DFT results

| Compound | Case | Method | Remark | E_ads of the molecule (negative = bound) [eV] |
|---|---|---|---|---|
| TiN(100) (clean surface) | RuO4 adsorbed on a full inhibitor layer of trichloro(propyl)silane (bound by Si(nPr)Cl3 → SiC3H7Cl2* + Cl*; 1.7 per nm²), 1.78 nm² cell | optB88-vdW//r²SCAN+rVV10 | not checked against measurements; its electronic state is in doubt | -5.48 |
| a-SiO2 (4.1 OH/nm²) | methoxo(methyl)bis(methylcyclopentadienyl)hafnium adsorbed on a full inhibitor layer of acetic acid (bound by AcOH + OH* → C2H3O2* + H2O; 3.4 per nm²), less one molecule per cell,, 1.45 nm² cell | ωB97M-V//r²SCAN+rVV10 | not checked against measurements; one patch of a glass that a learned potential made; the slab has a lower form | -1.15 |
| a-TiO2 (4.1 OH/nm²) | Hf(NO3)4 adsorbed, 1.46 nm² cell | optB88-vdW//r²SCAN+rVV10 | not checked against measurements; one patch of a glass that a learned potential made | -1.72 |
| clean (110) surface of tungsten | (diisopropylamino)silane adsorbed on a full inhibitor layer of aniline (bound by aniline → C6H6N* + ½ H2; 2.0 per nm²), 1.48 nm² cell | r²SCAN+rVV10 | not checked against measurements | -3.71 |
| clean (110) surface of molybdenum | Mo(CO)6 adsorbed on a full inhibitor layer of methanesulfonic acid (bound by MeSO3H → CH3SO3* + ½ H2; 5.9 per nm²), less one molecule per cell,, 1.54 nm² cell | optB88-vdW//r²SCAN+rVV10 | not checked against measurements; the reference layer relaxed to a lower form | -0.60 |
| amorphous HfO2 with 6.7 F per nm² | MoF6 adsorbed, 1.19 nm² cell | optB88-vdW//r²SCAN+rVV10 | not checked against measurements; includes a rearrangement of the surface; one patch of a glass that a learned potential made; the slab has a lower form | -1.30 |
| Si(100)-(2×1), with one H on each dimer atom | HfCl4 adsorbed on a full inhibitor layer of butylphosphonic acid (bound by BuPO3H2 + H* → PC4H10O3* + H2; 5.1 per nm²), 1.18 nm² cell | HSE06-D3(BJ)//r²SCAN+rVV10 | not checked against measurements | -0.47 |
| a-Si3N4 slab terminated by NH2 (4.3 nm⁻²) and NH (4.3 nm⁻²) | tricarbonyl(cycloheptatriene)molybdenum adsorbed on a full inhibitor layer of acetylacetone (enol) (bound by Hacac + NH2* → C5H7O2* + NH3; 3.4 per nm²), 1.16 nm² cell | rev-vdW-DF2//r²SCAN+rVV10 | not checked against measurements; one patch of a glass that a learned potential made; the slab has a lower form | -0.58 |